Relaxed structures from a DFT study of Ta(NtBu)(NEt2)3 adsorbed on Si0.5Ge0.5(100), with OH on each dimer's Si and H on its Ge, on alternate sides of the row

They can include metastable forms and reference structures, such as a clean host or a free molecule. Learned potentials proposed many of the starting structures, and made any amorphous part.

A slab (C16Ge56H87N4O8Si56Ta), relaxed in r2SCAN+rVV10 with the first 64 atoms held:
228
Lattice="15.6507 0 0 0 15.6507 0 0 0 35" pbc="T T F"
H 3.106 1.932 5.044
H 12.511 1.949 5.015
H 0.802 1.977 5.049
H 4.72 1.985 5.044
H 7.021 1.953 5.046
H 8.6 1.961 5.017
H 10.97 1.971 5.021
H 14.876 1.952 5.017
H 0.786 5.855 5
H 3.148 5.877 5.029
H 4.722 5.863 5.037
H 7.016 5.871 5.036
H 8.607 5.855 5.006
H 10.966 5.875 5.018
H 12.543 5.861 5.042
H 14.841 5.87 5.036
H 0.775 9.786 5.017
H 3.144 9.796 5.021
H 4.685 9.774 5.015
H 7.051 9.777 5.017
H 8.627 9.803 5.049
H 10.931 9.757 5.044
H 12.545 9.81 5.044
H 14.847 9.778 5.046
H 0.782 13.68 5.006
H 3.14 13.701 5.018
H 4.718 13.687 5.042
H 7.015 13.696 5.036
H 8.612 13.68 5
H 10.973 13.703 5.029
H 12.547 13.688 5.037
H 14.841 13.697 5.036
Si 1.956 1.956 5.959
Si 5.869 1.956 5.959
Ge 9.782 1.956 5.959
Ge 13.694 1.956 5.959
Ge 1.956 5.869 5.959
Si 5.869 5.869 5.959
Ge 9.782 5.869 5.959
Si 13.694 5.869 5.959
Ge 1.956 9.782 5.959
Ge 5.869 9.782 5.959
Si 9.782 9.782 5.959
Si 13.694 9.782 5.959
Ge 1.956 13.694 5.959
Si 5.869 13.694 5.959
Ge 9.782 13.694 5.959
Si 13.694 13.694 5.959
Ge 1.956 0 7.343
Si 5.869 0 7.343
Si 9.782 0 7.343
Si 13.694 0 7.343
Si 1.956 3.913 7.343
Ge 5.869 3.913 7.343
Ge 9.782 3.913 7.343
Ge 13.694 3.913 7.343
Si 1.956 7.825 7.343
Si 5.869 7.825 7.343
Ge 9.782 7.825 7.343
Si 13.694 7.825 7.343
Ge 1.956 11.738 7.343
Ge 5.869 11.738 7.343
Si 9.782 11.738 7.343
Ge 13.694 11.738 7.343
Ge 7.825 0.004 8.716
Ge 0.026 3.925 8.746
Si 11.74 3.934 8.716
Si 3.889 3.958 8.705
Ge 0 7.831 8.725
Si 3.913 7.765 8.677
Si 11.766 7.792 8.689
Ge 7.852 11.749 8.739
Si 3.912 11.755 8.718
Si 11.716 11.784 8.702
Si 3.939 15.615 8.69
Si 11.74 15.589 8.675
Ge 7.823 3.957 8.785
Ge 7.794 7.797 8.757
Ge 15.649 11.78 8.79
Ge 15.621 15.624 8.765
Ge 11.761 1.927 9.988
Ge 3.933 1.95 9.993
Ge 3.923 9.751 10
Ge 11.764 9.777 9.989
Si 7.804 1.96 10.056
Si 15.632 1.961 10.067
Si 3.934 5.87 10.134
Si 7.805 9.784 10.052
Si 15.632 9.788 10.071
Si 11.766 13.693 10.13
Si 7.797 5.886 10.22
Ge 11.76 5.87 10.167
Ge 15.641 5.883 10.226
Ge 3.928 13.692 10.168
Ge 7.812 13.708 10.214
Si 15.62 13.711 10.229
Ge 1.95 1.929 11.388
Si 5.878 1.939 11.357
Ge 9.771 1.938 11.367
Si 13.699 1.971 11.366
Ge 9.773 9.743 11.366
Ge 1.942 9.76 11.402
Si 5.879 9.801 11.353
Si 13.701 9.768 11.365
Ge 2.012 5.877 11.627
Si 5.848 5.896 11.56
Ge 9.761 5.907 11.63
Si 13.685 5.876 11.641
Ge 1.934 13.72 11.64
Si 5.861 13.696 11.632
Ge 9.835 13.696 11.602
Si 13.672 13.717 11.573
Si 5.873 0.104 12.836
Si 13.712 0.109 12.812
Ge 5.855 3.827 12.841
Si 13.679 3.815 12.846
Si 5.9 7.941 12.792
Si 13.699 7.937 12.842
Si 5.866 11.639 12.839
Si 1.951 0.105 12.929
Ge 9.799 3.814 12.915
Si 9.784 7.938 12.926
Ge 9.795 11.624 12.909
Ge 13.681 11.65 12.864
Ge 9.783 0.088 12.955
Ge 1.979 3.808 12.95
Ge 1.94 7.909 13.003
Ge 1.978 11.639 12.952
Ge 3.936 0.735 14.124
Si 7.775 0.673 14.121
Si 15.629 0.663 14.081
Ge 11.813 0.767 14.133
Ge 15.591 3.126 14.118
Si 3.959 3.195 14.142
Si 11.786 3.22 14.1
Si 7.809 8.492 14.073
Ge 4.01 8.598 14.115
Ge 11.765 8.567 14.129
Ge 7.777 10.96 14.119
Si 11.753 11.029 14.128
Si 3.989 11.056 14.118
Ge 7.804 3.136 14.152
Si 15.563 8.485 14.185
Ge 15.629 10.955 14.182
O 7.789 0.022 15.648
O 15.644 0.029 15.617
H 3.995 0.177 15.56
H 11.885 0.238 15.58
H 15.532 3.615 15.575
H 7.769 3.675 15.595
O 11.843 3.852 15.638
O 7.82 7.832 15.598
H 11.806 8.016 15.564
H 4.159 8.054 15.55
H 7.751 11.489 15.565
H 15.583 11.517 15.618
O 4.123 11.702 15.642
O 11.826 11.699 15.647
O 4.164 3.844 15.653
O 15.31 7.855 15.662
H 10.994 4.044 16.046
H 6.971 7.794 16.048
H 14.802 0.022 16.081
H 10.979 11.889 16.061
H 6.937 15.593 16.086
H 1.953 5.872 16.161
H 3.344 11.629 16.201
H 3.44 3.763 16.281
H 0.334 7.682 16.412
H 2.011 9.425 16.512
H 0.377 5.38 16.763
H 13.362 5.408 16.825
C 1.355 5.748 17.079
H 11.087 6.386 17.241
H 3.182 7.376 17.246
H 13.415 7.072 17.334
H 14.329 9.145 17.427
H 1.983 3.72 17.523
H 13.347 3.289 17.611
C 2.259 9.288 17.57
H 12.153 10.286 17.624
C 13.174 6.059 17.687
N 1.155 7.07 17.696
H 3.189 9.823 17.78
C 2.414 7.811 17.897
H 15.063 3.26 18.026
C 2.014 4.714 17.986
C 11.698 5.993 18.057
H 3.051 4.97 18.213
H 1.459 9.737 18.163
H 14.508 10.671 18.25
H 11.383 4.966 18.252
C 14.053 3.255 18.442
C 14.079 9.665 18.36
H 12.119 8.767 18.534
C 12.563 9.762 18.488
N 14.084 5.726 18.789
H 1.473 4.635 18.933
H 2.781 7.699 18.926
H 13.908 2.31 18.971
H 11.491 6.581 18.954
Ta 15.396 7.131 19.226
C 13.863 4.423 19.406
H 12.268 10.304 19.387
N 14.729 8.981 19.483
H 12.855 4.375 19.84
H 0.485 11.321 19.875
H 14.565 4.336 20.235
C 14.82 9.795 20.695
H 1.316 10.013 20.73
C 0.429 10.651 20.736
H 3.057 5.802 20.827
N 0.526 6.681 20.755
H 13.935 10.438 20.773
H 3.011 7.473 21.414
H 1.203 4.185 21.477
H 14.805 9.131 21.56
H 0.452 11.266 21.639
C 2.763 6.439 21.664
C 1.259 6.306 21.931
C 0.929 4.854 22.296
H 15.511 4.746 22.487
H 3.343 6.147 22.543
H 1.098 8.265 22.846
C 0.861 7.228 23.09
H 1.475 4.545 23.19
H 15.439 7.154 23.279
H 1.396 6.956 24.003

A slab (C16Ge56H87N4O8Si56Ta), relaxed in r2SCAN+rVV10 with the first 64 atoms held:
228
Lattice="15.6507 0 0 0 15.6507 0 0 0 35" pbc="T T F"
H 3.106 1.932 5.044
H 12.511 1.949 5.015
H 0.802 1.977 5.049
H 4.72 1.985 5.044
H 7.021 1.953 5.046
H 8.6 1.961 5.017
H 10.97 1.971 5.021
H 14.876 1.952 5.017
H 0.786 5.855 5
H 3.148 5.877 5.029
H 4.722 5.863 5.037
H 7.016 5.871 5.036
H 8.607 5.855 5.006
H 10.966 5.875 5.018
H 12.543 5.861 5.042
H 14.841 5.87 5.036
H 0.775 9.786 5.017
H 3.144 9.796 5.021
H 4.685 9.774 5.015
H 7.051 9.777 5.017
H 8.627 9.803 5.049
H 10.931 9.757 5.044
H 12.545 9.81 5.044
H 14.847 9.778 5.046
H 0.782 13.68 5.006
H 3.14 13.701 5.018
H 4.718 13.687 5.042
H 7.015 13.696 5.036
H 8.612 13.68 5
H 10.973 13.703 5.029
H 12.547 13.688 5.037
H 14.841 13.697 5.036
Si 1.956 1.956 5.959
Si 5.869 1.956 5.959
Ge 9.782 1.956 5.959
Ge 13.694 1.956 5.959
Ge 1.956 5.869 5.959
Si 5.869 5.869 5.959
Ge 9.782 5.869 5.959
Si 13.694 5.869 5.959
Ge 1.956 9.782 5.959
Ge 5.869 9.782 5.959
Si 9.782 9.782 5.959
Si 13.694 9.782 5.959
Ge 1.956 13.694 5.959
Si 5.869 13.694 5.959
Ge 9.782 13.694 5.959
Si 13.694 13.694 5.959
Ge 1.956 0 7.343
Si 5.869 0 7.343
Si 9.782 0 7.343
Si 13.694 0 7.343
Si 1.956 3.913 7.343
Ge 5.869 3.913 7.343
Ge 9.782 3.913 7.343
Ge 13.694 3.913 7.343
Si 1.956 7.825 7.343
Si 5.869 7.825 7.343
Ge 9.782 7.825 7.343
Si 13.694 7.825 7.343
Ge 1.956 11.738 7.343
Ge 5.869 11.738 7.343
Si 9.782 11.738 7.343
Ge 13.694 11.738 7.343
Ge 7.826 0.005 8.724
Ge 0.027 3.922 8.74
Si 11.738 3.932 8.716
Si 3.891 3.955 8.706
Ge -0.001 7.827 8.717
Si 3.914 7.763 8.675
Si 11.764 7.792 8.69
Si 3.915 11.761 8.718
Ge 7.851 11.751 8.746
Si 11.715 11.785 8.705
Si 3.94 15.616 8.689
Si 11.738 15.591 8.676
Ge 7.822 3.954 8.79
Ge 7.795 7.799 8.764
Ge 15.648 11.782 8.785
Ge 15.62 15.623 8.758
Ge 3.939 1.946 9.996
Ge 11.753 1.928 9.993
Ge 3.934 9.752 9.988
Ge 11.757 9.777 9.994
Si 7.805 1.961 10.071
Si 15.635 1.958 10.057
Si 3.937 5.868 10.132
Si 7.805 9.787 10.066
Si 15.629 9.785 10.055
Si 11.758 13.697 10.135
Si 7.791 5.885 10.227
Ge 11.753 5.87 10.167
Ge 15.642 5.88 10.215
Ge 3.934 13.698 10.171
Ge 7.817 13.709 10.227
Si 15.62 13.712 10.222
Ge 1.949 1.921 11.379
Si 5.878 1.929 11.373
Ge 9.772 1.936 11.39
Si 13.704 1.972 11.352
Ge 1.944 9.763 11.368
Si 5.873 9.797 11.365
Ge 9.773 9.76 11.387
Si 13.704 9.765 11.357
Ge 2.011 5.866 11.613
Si 5.842 5.896 11.572
Ge 9.755 5.899 11.634
Si 13.688 5.868 11.628
Ge 1.932 13.733 11.63
Si 5.864 13.706 11.645
Ge 9.838 13.708 11.629
Si 13.67 13.724 11.563
Si 13.716 0.118 12.799
Si 13.692 3.81 12.832
Si 5.885 7.94 12.817
Si 13.702 7.925 12.83
Si 5.856 11.642 12.841
Ge 13.681 11.653 12.844
Si 1.951 0.109 12.933
Si 5.884 0.104 12.87
Ge 1.976 3.797 12.933
Ge 5.843 3.823 12.851
Ge 9.805 3.815 12.938
Si 9.768 7.933 12.925
Ge 1.973 11.639 12.914
Ge 9.764 0.098 12.996
Ge 1.957 7.914 12.958
Ge 9.805 11.637 12.952
Ge 3.934 0.722 14.137
Si 15.624 0.665 14.081
Ge 11.825 0.779 14.128
Ge 15.597 3.133 14.123
Si 3.94 3.183 14.144
Si 11.813 3.243 14.112
Si 7.801 8.5 14.088
Ge 11.759 8.545 14.109
Si 15.598 8.498 14.122
Ge 3.985 8.603 14.137
Ge 7.765 10.969 14.126
Si 11.786 10.999 14.134
Si 3.963 11.059 14.099
Si 7.758 0.678 14.21
Ge 7.795 3.149 14.158
Ge 15.629 10.961 14.152
O 15.614 0.009 15.608
H 3.97 0.17 15.573
H 11.956 0.225 15.562
H 15.556 3.661 15.57
H 7.742 3.761 15.57
O 11.956 3.929 15.618
O 7.818 7.856 15.621
H 11.817 8 15.552
H 4.058 8.071 15.583
H 7.7 11.499 15.571
H 15.592 11.499 15.596
O 4.034 11.719 15.623
O 7.64 0.049 15.71
O 4.075 3.832 15.666
O 15.601 7.852 15.651
O 11.977 11.597 15.671
H 14.753 15.585 16.03
H 14.741 7.724 16.06
H 6.966 7.801 16.064
H 3.199 11.769 16.098
H 3.316 3.725 16.247
H 11.159 3.954 16.154
H 11.312 11.332 16.314
H 9.632 2.273 16.532
H 7.922 0.549 16.556
H 10.336 13.429 16.763
H 10.284 0.718 17.026
H 5.974 1.902 17.003
H 9.397 11.119 17.221
H 5.543 12.168 17.35
H 8.672 13.445 17.279
C 9.803 1.622 17.408
H 12.464 13.602 17.441
H 6.606 14.38 17.475
H 7.958 3.242 17.626
C 9.691 13.23 17.63
H 11.699 2.538 17.913
H 12.371 15.309 17.902
N 8.492 1.239 17.955
C 9.78 11.758 18.023
C 6.175 2.13 18.052
C 7.651 2.412 18.274
H 5.576 3 18.327
H 10.806 11.46 18.255
H 7.018 12.039 18.32
C 6.018 12.473 18.282
C 12.469 14.291 18.288
H 5.081 14.421 18.309
C 10.739 2.32 18.387
C 6.092 13.993 18.365
H 5.844 1.281 18.654
H 10.314 3.26 18.748
N 10.012 14.147 18.724
H 13.439 14.203 18.782
H 9.182 11.56 18.915
H 5.442 12.052 19.108
H 10.921 1.685 19.258
H 7.819 2.746 19.306
C 11.352 13.995 19.285
Ta 8.545 15.33 19.329
N 6.77 14.493 19.566
H 11.485 12.983 19.691
H 11.426 14.679 20.131
H 4.335 15.63 20.215
H 5.432 13.41 20.771
C 5.996 14.35 20.798
N 8.986 0.313 20.928
C 5.042 15.513 21.039
H 5.604 0.794 21.141
H 9.672 2.881 21.291
H 6.693 14.274 21.634
H 11.44 1.097 21.692
H 8.021 2.631 21.878
H 4.465 15.356 21.954
C 9.075 2.441 22.09
C 9.331 0.932 22.177
C 10.812 0.676 22.48
H 11.004 15.254 22.541
H 9.333 2.935 23.03
H 7.411 0.512 23.094
C 8.469 0.33 23.293
H 11.098 1.135 23.43
H 8.629 14.903 23.354
H 8.721 0.775 24.259

A slab (C16Ge56H87N4O8Si56Ta), relaxed in r2SCAN+rVV10 with the first 64 atoms held:
228
Lattice="15.6507 0 0 0 15.6507 0 0 0 35" pbc="T T F"
H 3.106 1.932 5.044
H 12.511 1.949 5.015
H 0.802 1.977 5.049
H 4.72 1.985 5.044
H 7.021 1.953 5.046
H 8.6 1.961 5.017
H 10.97 1.971 5.021
H 14.876 1.952 5.017
H 0.786 5.855 5
H 3.148 5.877 5.029
H 4.722 5.863 5.037
H 7.016 5.871 5.036
H 8.607 5.855 5.006
H 10.966 5.875 5.018
H 12.543 5.861 5.042
H 14.841 5.87 5.036
H 0.775 9.786 5.017
H 3.144 9.796 5.021
H 4.685 9.774 5.015
H 7.051 9.777 5.017
H 8.627 9.803 5.049
H 10.931 9.757 5.044
H 12.545 9.81 5.044
H 14.847 9.778 5.046
H 0.782 13.68 5.006
H 3.14 13.701 5.018
H 4.718 13.687 5.042
H 7.015 13.696 5.036
H 8.612 13.68 5
H 10.973 13.703 5.029
H 12.547 13.688 5.037
H 14.841 13.697 5.036
Si 1.956 1.956 5.959
Si 5.869 1.956 5.959
Ge 9.782 1.956 5.959
Ge 13.694 1.956 5.959
Ge 1.956 5.869 5.959
Si 5.869 5.869 5.959
Ge 9.782 5.869 5.959
Si 13.694 5.869 5.959
Ge 1.956 9.782 5.959
Ge 5.869 9.782 5.959
Si 9.782 9.782 5.959
Si 13.694 9.782 5.959
Ge 1.956 13.694 5.959
Si 5.869 13.694 5.959
Ge 9.782 13.694 5.959
Si 13.694 13.694 5.959
Ge 1.956 0 7.343
Si 5.869 0 7.343
Si 9.782 0 7.343
Si 13.694 0 7.343
Si 1.956 3.913 7.343
Ge 5.869 3.913 7.343
Ge 9.782 3.913 7.343
Ge 13.694 3.913 7.343
Si 1.956 7.825 7.343
Si 5.869 7.825 7.343
Ge 9.782 7.825 7.343
Si 13.694 7.825 7.343
Ge 1.956 11.738 7.343
Ge 5.869 11.738 7.343
Si 9.782 11.738 7.343
Ge 13.694 11.738 7.343
Ge 7.825 0.007 8.723
Ge 0.026 3.924 8.744
Si 11.74 3.934 8.715
Si 3.89 3.959 8.706
Ge 0 7.83 8.722
Si 3.914 7.765 8.677
Si 11.765 7.792 8.688
Ge 7.852 11.749 8.739
Si 3.912 11.754 8.719
Si 11.715 11.787 8.7
Si 3.941 15.615 8.69
Si 11.739 15.591 8.676
Ge 7.823 3.957 8.787
Ge 7.795 7.797 8.762
Ge -0.001 11.778 8.788
Ge 15.62 15.62 8.761
Ge 3.938 1.95 9.992
Ge 11.76 1.93 9.991
Ge 3.923 9.75 10.001
Ge 11.757 9.78 9.984
Si 7.804 1.966 10.067
Si 15.63 1.956 10.058
Si 3.936 5.871 10.135
Si 7.805 9.787 10.057
Si 15.633 9.786 10.069
Si 11.765 13.696 10.131
Si 7.795 5.883 10.227
Ge 11.755 5.869 10.165
Ge 15.643 5.883 10.222
Ge 3.93 13.693 10.167
Ge 7.814 13.705 10.218
Si 15.619 13.707 10.225
Ge 1.947 1.92 11.372
Si 5.876 1.945 11.37
Ge 9.775 1.95 11.379
Si 13.703 1.971 11.364
Ge 1.942 9.751 11.404
Si 5.876 9.803 11.357
Ge 9.773 9.752 11.373
Si 13.695 9.773 11.351
Ge 2.012 5.884 11.623
Si 5.846 5.895 11.569
Ge 9.76 5.904 11.637
Si 13.685 5.875 11.63
Ge 1.932 13.718 11.634
Si 5.861 13.691 11.635
Ge 9.838 13.689 11.609
Si 13.671 13.718 11.57
Si 5.876 0.099 12.837
Si 13.72 0.111 12.813
Si 13.688 3.817 12.839
Si 5.899 7.943 12.795
Si 13.694 7.938 12.818
Si 5.862 11.636 12.848
Si 1.946 0.103 12.921
Ge 1.977 3.802 12.919
Ge 5.85 3.831 12.869
Ge 9.808 3.819 12.943
Si 9.779 7.94 12.925
Ge 1.977 11.638 12.944
Ge 9.8 11.623 12.935
Ge 13.665 11.649 12.855
Ge 9.781 0.087 12.953
Ge 1.935 7.907 13.017
Ge 3.932 0.721 14.113
Si 7.777 0.67 14.126
Si 15.635 0.68 14.085
Ge 11.815 0.765 14.127
Ge 15.602 3.147 14.117
Si 3.932 3.177 14.136
Si 11.811 3.221 14.115
Si 7.807 8.495 14.079
Ge 11.769 8.534 14.128
Ge 4.012 8.595 14.126
Ge 7.774 10.962 14.13
Si 11.756 10.983 14.149
Si 3.979 11.054 14.121
Ge 7.806 3.133 14.167
Si 15.54 8.5 14.171
Ge 15.621 10.964 14.162
O 0.012 0.044 15.621
H 3.981 0.172 15.553
H 11.89 0.228 15.575
H 7.768 3.66 15.614
H 15.571 3.676 15.565
O 11.953 3.842 15.649
O 7.82 7.826 15.599
O 15.244 7.882 15.643
H 11.819 7.957 15.55
H 4.176 8.061 15.565
H 7.738 11.488 15.575
H 15.57 11.527 15.599
O 7.798 0.016 15.651
O 4.028 3.785 15.68
O 11.798 11.491 15.73
O 4.079 11.692 15.654
H 11.57 12.411 15.89
H 14.857 0.146 16.135
H 6.983 7.829 16.072
H 3.248 11.752 16.134
H 6.948 15.57 16.089
H 3.268 3.601 16.241
H 11.161 3.839 16.194
H 2.342 6.861 16.33
H 0.204 7.963 16.467
H 2.205 9.218 16.579
H 13.793 5.197 17.021
H 1.059 5.883 17.024
C 1.826 6.622 17.27
H 13.536 6.875 17.383
H 13.729 8.977 17.354
H 11.378 9.713 17.455
H 11.389 5.827 17.572
C 2.016 9.015 17.647
H 3.36 5.194 17.818
C 13.528 5.877 17.84
N 1.141 7.843 17.751
H 0.48 10.534 17.849
H 14.318 3.217 17.923
H 13.618 10.592 18.002
H 2.998 8.801 18.089
H 0.363 3.635 18.183
C 13.382 9.542 18.229
H 2.126 11.097 18.186
C 12.121 5.564 18.337
C 2.816 6.029 18.264
C 1.436 10.257 18.297
C 11.873 9.386 18.37
H 12.004 4.503 18.572
H 3.561 6.763 18.576
H 11.606 8.347 18.566
C 15.071 3.416 18.689
N 14.55 5.844 18.892
H 2.298 5.676 19.159
H 11.896 6.137 19.239
H 11.49 9.997 19.19
H 15.2 2.505 19.278
Ta 15.393 7.588 19.269
N 14.149 9.124 19.406
H 1.278 10.105 19.369
C 14.668 4.573 19.597
H 13.722 4.327 20.099
H 13.434 10.882 20.292
H 15.414 4.705 20.381
C 13.898 9.936 20.599
N 0.542 7.47 20.851
H 3.22 7.556 20.898
H 14.855 10.193 21.062
H 12.04 8.999 21.222
H 2.576 9.114 21.44
H 2.082 5.399 21.603
C 13.023 9.236 21.631
C 2.723 8.069 21.723
H 13.497 8.303 21.939
C 1.372 7.407 22.021
C 1.592 5.941 22.414
H 12.89 9.863 22.516
H 0.634 5.46 22.622
H 3.376 8.037 22.599
H 0.504 9.187 22.907
C 0.684 8.144 23.175
H 2.218 5.868 23.306
H 15.375 7.679 23.404
H 1.305 8.12 24.074

A slab (C16Ge56H87N4O8Si56Ta), relaxed in r2SCAN+rVV10 with the first 64 atoms held:
228
Lattice="15.6507 0 0 0 15.6507 0 0 0 35" pbc="T T F"
H 3.106 1.932 5.044
H 12.511 1.949 5.015
H 0.802 1.977 5.049
H 4.72 1.985 5.044
H 7.021 1.953 5.046
H 8.6 1.961 5.017
H 10.97 1.971 5.021
H 14.876 1.952 5.017
H 0.786 5.855 5
H 3.148 5.877 5.029
H 4.722 5.863 5.037
H 7.016 5.871 5.036
H 8.607 5.855 5.006
H 10.966 5.875 5.018
H 12.543 5.861 5.042
H 14.841 5.87 5.036
H 0.775 9.786 5.017
H 3.144 9.796 5.021
H 4.685 9.774 5.015
H 7.051 9.777 5.017
H 8.627 9.803 5.049
H 10.931 9.757 5.044
H 12.545 9.81 5.044
H 14.847 9.778 5.046
H 0.782 13.68 5.006
H 3.14 13.701 5.018
H 4.718 13.687 5.042
H 7.015 13.696 5.036
H 8.612 13.68 5
H 10.973 13.703 5.029
H 12.547 13.688 5.037
H 14.841 13.697 5.036
Si 1.956 1.956 5.959
Si 5.869 1.956 5.959
Ge 9.782 1.956 5.959
Ge 13.694 1.956 5.959
Ge 1.956 5.869 5.959
Si 5.869 5.869 5.959
Ge 9.782 5.869 5.959
Si 13.694 5.869 5.959
Ge 1.956 9.782 5.959
Ge 5.869 9.782 5.959
Si 9.782 9.782 5.959
Si 13.694 9.782 5.959
Ge 1.956 13.694 5.959
Si 5.869 13.694 5.959
Ge 9.782 13.694 5.959
Si 13.694 13.694 5.959
Ge 1.956 0 7.343
Si 5.869 0 7.343
Si 9.782 0 7.343
Si 13.694 0 7.343
Si 1.956 3.913 7.343
Ge 5.869 3.913 7.343
Ge 9.782 3.913 7.343
Ge 13.694 3.913 7.343
Si 1.956 7.825 7.343
Si 5.869 7.825 7.343
Ge 9.782 7.825 7.343
Si 13.694 7.825 7.343
Ge 1.956 11.738 7.343
Ge 5.869 11.738 7.343
Si 9.782 11.738 7.343
Ge 13.694 11.738 7.343
Ge 7.824 0.011 8.722
Ge 0.025 3.922 8.743
Si 11.74 3.934 8.717
Si 3.89 3.959 8.704
Ge 0 7.828 8.723
Si 3.915 7.763 8.677
Si 11.766 7.791 8.69
Ge 7.853 11.75 8.738
Si 3.914 11.756 8.716
Si 11.716 11.784 8.705
Si 3.942 15.616 8.687
Si 11.74 15.591 8.677
Ge 7.822 3.959 8.786
Ge 7.793 7.794 8.763
Ge 15.646 11.779 8.787
Ge 15.617 15.622 8.76
Ge 3.938 1.949 9.988
Ge 11.757 1.93 9.993
Ge 3.932 9.752 9.993
Ge 11.765 9.776 9.993
Si 7.8 1.971 10.067
Si 15.626 1.957 10.059
Si 3.939 5.868 10.135
Si 7.811 9.786 10.054
Si 15.632 9.787 10.067
Si 11.763 13.695 10.133
Si 7.788 5.881 10.231
Ge 11.757 5.87 10.171
Ge 15.645 5.879 10.224
Ge 3.931 13.695 10.163
Ge 7.822 13.709 10.212
Si 15.613 13.709 10.222
Ge 1.949 1.918 11.363
Ge 9.769 1.942 11.378
Si 5.873 1.957 11.37
Si 13.698 1.974 11.367
Ge 1.947 9.761 11.384
Si 5.883 9.801 11.353
Ge 9.775 9.752 11.375
Si 13.704 9.764 11.369
Ge 2.017 5.867 11.62
Si 5.839 5.885 11.584
Ge 9.755 5.901 11.633
Si 13.69 5.871 11.639
Ge 1.928 13.723 11.621
Si 5.869 13.701 11.621
Ge 9.838 13.698 11.615
Si 13.668 13.722 11.573
Si 5.879 0.106 12.822
Si 13.706 0.115 12.815
Si 5.893 7.943 12.799
Si 13.701 7.927 12.849
Si 5.871 11.646 12.829
Si 1.943 0.101 12.909
Ge 1.987 3.784 12.921
Ge 5.812 3.821 12.9
Ge 9.801 3.815 12.932
Si 13.687 3.815 12.852
Si 9.773 7.936 12.921
Ge 1.983 11.647 12.928
Ge 9.807 11.626 12.934
Ge 13.673 11.652 12.861
Ge 9.772 0.092 12.97
Ge 1.947 7.91 12.982
Ge 3.934 0.689 14.102
Si 7.758 0.703 14.138
Si 15.629 0.667 14.074
Ge 11.809 0.778 14.141
Ge 15.614 3.133 14.109
Si 11.797 3.236 14.117
Si 7.803 8.487 14.083
Ge 11.756 8.543 14.125
Ge 3.999 8.628 14.103
Ge 7.775 10.959 14.12
Si 11.77 11 14.148
Si 3.988 11.075 14.099
Si 3.9 3.154 14.207
Ge 7.798 3.153 14.17
Si 15.586 8.537 14.15
Ge 15.636 10.985 14.163
H 4.008 0.015 15.48
O 15.637 0.015 15.604
H 11.89 0.243 15.586
H 7.778 3.67 15.623
H 15.645 3.654 15.554
O 11.894 3.901 15.638
O 7.822 7.829 15.606
H 11.798 7.983 15.558
H 4.129 8.143 15.553
H 7.734 11.493 15.567
H 15.597 11.511 15.609
O 4.125 11.71 15.628
O 7.676 0.202 15.72
O 3.946 3.805 15.711
O 15.501 8.079 15.74
O 11.91 11.63 15.676
H 15.197 7.188 15.943
H 7.46 14.927 15.867
H 6.97 7.669 16.025
H 14.793 0.014 16.066
H 11.075 3.917 16.14
H 3.358 11.614 16.2
H 11.237 11.376 16.312
H 3.55 3.392 16.507
H 2.973 6.705 16.506
H 14.623 5.253 16.612
H 5.33 5.312 16.931
H 2.963 0.862 17.037
H 1.552 1.908 16.957
H 5.202 7.068 17.011
H 5.208 1.294 17.062
H 14.43 2.768 17.229
H 2.039 8.891 17.24
H 5.709 2.953 17.384
H 1.45 6.537 17.352
C 2.495 6.81 17.49
C 2.281 1.469 17.643
C 14.302 5.514 17.625
H 13.216 5.622 17.612
C 5.425 6.171 17.597
C 5.46 2.001 17.854
H 14.745 6.469 17.921
C 2.582 8.26 17.948
H 6.455 6.239 17.955
H 3.612 8.62 18.001
H 1.043 15.415 18.105
C 14.096 3.08 18.22
H 13.007 3.164 18.201
N 3.027 2.562 18.279
H 6.352 1.622 18.356
N 3.066 5.845 18.423
C 1.553 0.571 18.635
N 0.521 4.287 18.573
C 14.74 4.417 18.607
C 4.465 6.069 18.78
C 4.319 2.155 18.852
H 14.377 2.309 18.941
H 2.127 8.385 18.933
Ta 2.217 4.202 19.125
H 0.809 1.15 19.188
H 2.24 0.119 19.354
H 4.191 1.213 19.403
H 4.788 5.246 19.433
H 4.556 6.976 19.396
H 4.614 2.894 19.612
C 14.287 4.805 20.021
H 13.198 4.888 20.075
H 14.723 5.764 20.307
H 14.616 4.052 20.739
H 1.348 6.682 20.678
H 2.832 2.114 20.999
N 2.319 4.136 21.136
H 3.018 6.812 21.232
H 0.372 2.178 21.467
C 2.002 6.563 21.545
C 2.425 2.809 21.741
C 1.927 5.153 22.099
C 1.114 2.229 22.267
H 1.688 7.282 22.304
H 0.903 4.974 22.46
H 1.276 1.219 22.649
H 3.162 2.847 22.558
H 2.582 5.073 22.981
H 0.699 2.828 23.078
